Task: estimate the HSE06//r2SCAN+rVV10 result for the removal of one surface atom as GeCl4(g) on Cl-passivated Ge(111) slab, one Cl per top Ge atom, with 4.8 Cl per square nanometre adsorbed on it (lateral cell area of 1.25 nm²) (remark: not checked against measurements; a rebuilt layer, which a real surface needn't reach; an upper bound).
Answer: removal energy at the easiest site found, with any ligands taken from the surface 1.81 eV

Q: What does HSE06//r2SCAN+rVV10 give for the removal of one surface atom as AsO(g) on O-covered GaAs(110) at a coverage of 17.7 O atoms/nm², starting from the clean surface (lateral cell area of 1.35 nm²) (remark: not checked against measurements; a rebuilt layer, which a real surface needn't reach; an upper bound)?
A: The removal energy at the easiest site found, with any ligands taken from the surface is 3.55 eV.